When Nb₆PdPt (space group Pm-3, cubic) is calculated with r2SCAN, the absorption of a small sphere in water (400 to 700 nm) is 9.6 μm²/μm³ and the absorption of a small sphere in water (700 to 1350 nm) is 2.8 μm²/μm³.

We ran HSE06 on Mg5TeSe4 (space group I-4m2) and found that its calculated least direct gap is 2.98 eV, its calculated band gap with spin-orbit coupling is 2.73 eV and its calculated least direct gap with spin-orbit coupling is 2.73 eV.

We ran r2SCAN on RbIrCdH6 (space group P312) and found that its gap slope with pressure is -12.7 meV/GPa, its calculated gap slope with log volume is 0.40 eV, its calculated least direct gap slope with log volume is -0.38 eV and its hydrostatic bulk modulus is 31.4 GPa.

We ran r2SCAN+rVV10 on C₁₈H₁₄O₂S₂ (space group P-1, triclinic) and found that its nearest neighbours (C–H) is 1.08 Å, its nearest neighbours (C–O) is 1.23 Å, its nearest neighbours (C–C) is 1.36 Å and its nearest neighbours (C–S) is 1.72 Å.

We ran r2SCAN+U+rVV10 on CrOCl (space group Pmmn, orthorhombic) and found that its calculated band gap is 1.87 eV. As measured, CrOCl (Pmmn) has a band gap of 3.2 eV.

When FrTl₃Br₈ (space group P-3m1, trigonal) is calculated with r2SCAN + SOC, the valence spin splitting is 0.00 meV, the valence spin splitting coefficient α is 0.00 eV Å, the conduction spin splitting is 0.00 meV and the conduction spin splitting coefficient α is 0.00 eV Å.

When C₁₂H₁₂N₄ (space group C2/c, monoclinic) is calculated with HSE06, the calculated band gap is 1.88 eV.

When Ba₂SnTe₅ (space group Cm, monoclinic) is calculated with HSE06, the calculated band gap with spin-orbit coupling is 0.00 eV.

We ran r2SCAN on Pt8Zn2Sb (space group C2/m) and found that its field gradient Vzz (Zn) is -2.98 ×10²¹ V/m², its field gradient's asymmetry (Zn) is 0.33, its quadrupole coupling size (Zn) is 8.79 MHz, its highest NQR line (Zn) is 2.58 MHz, its field gradient Vzz (Sb) is -13.6 ×10²¹ V/m² and its field gradient's asymmetry (Sb) is 0.40.

We ran r2SCAN on La₃Al₄Ge₂ (space group C2/m, monoclinic) and found that its reflectance (450 nm) is 45 %, its reflectance (550 nm) is 46 %, its reflectance (633 nm) is 52 % and its reflectance (650 nm) is 53 %.

We ran r2SCAN+rVV10 on LaAuSb (space group P3m1, trigonal) and found that its formation energy is -1.05 eV/atom.

When Cs₂Cd₃Br₈ (space group C2/m, monoclinic) is calculated with r2SCAN+rVV10, the hole mass (along b) is 4.0 m_e and the hole mass (at 3° from c) is 6.6 m_e.

When Ba₆IrSe₂Br₃ (space group C2/m, monoclinic) is calculated with HSE06, the calculated band gap is 0.00 eV.

We ran r2SCAN on Y3NiAg (space group C2/m) and found that its volume is 24.8 Å³/atom.

We ran r2SCAN on PuRuSi (space group Pnma, orthorhombic) and found that its field gradient Vzz (Ru) is 3.74 ×10²¹ V/m², its field gradient's asymmetry (Ru) is 0.43, its quadrupole coupling size (Ru) is 41.6 MHz, its highest NQR line (Ru) is 12.1 MHz, its field gradient Vzz (Si) is -1.88 ×10²¹ V/m² and its field gradient's asymmetry (Si) is 0.95.

We ran r2SCAN+U on Ba₂PuTaO₆ (space group C2/m, monoclinic) and found that its electrons per atom (filled shells, Ta 5d) is 2.3, its band centre from the valence band top (filled shells, Ta 5d) is -5.52 eV, its electrons per atom (filled shells, O 2p) is 5.0 and its band centre from the valence band top (filled shells, O 2p) is -4.09 eV.